[HSEsol] orthorhombic Sc2S3 (Fddd): calculated widest gap near the Fermi level = 1.768 eV, calculated gap between filled and empty levels = 1.768 eV [experiment: band gap 2.8 eV]
[HSE06@PBE] rhombohedral MoHfLi2O6 (R3): calculated widest gap near the Fermi level = 4.372 eV, calculated gap between filled and empty levels = 4.372 eV
[PW91] monoclinic AlGaIn2O6 (Cm), neutral Va_O defect (site 1 of 6), 30 atoms per supercell: calculated widest gap near the Fermi level = 1.650 eV, calculated gap between filled and empty levels = 1.650 eV
[PBEsol] monoclinic YLaO3 (P2/m), neutral Va_La defect, 30 atoms per supercell: calculated widest gap near the Fermi level = 3.325 eV, calculated gap between filled and empty levels = 0.000 eV